[LDA on r2SCAN+rVV10 geometries] a free-standing (111) film of 6 cation layers cut from polar orthorhombic (Pca21) Hf0.5Zr0.5O2, polar axis c, Hf and Zr in alternate planes, 1×2 cell, with 2 × (OH⁻ added on the positive face and H⁺ added on the negative face), doped with 2 Y for Hf and 1 O vacancy per 91 Å² cell, dopants in the outermost cation layer at the polarization's negative face (remark: not checked against measurements; includes a lasting rearrangement of the host): solution energy (taking up bixbyite Y2O3 and giving off monoclinic HfO2) = -0.716 eV per Y
[PBEsol on r2SCAN+rVV10 geometries] polar o-phase (Pca21) HfO₂ (010) film with 6 layers of metal ions and vacuum on both sides, polar axis c, 2×1 cell, bare, doped with 2 Y for Hf and 1 O vacancy per 53 Å² cell, dopants in the outermost cation layer at the face with the higher vacuum level before doping (remark: not checked against measurements): solution energy (taking up bixbyite Y2O3 and giving off monoclinic HfO2) = -0.157 eV per Y, change on doping in the vacuum-level step (face with the higher vacuum level before doping minus face with the lower vacuum level before doping) = -1.66 eV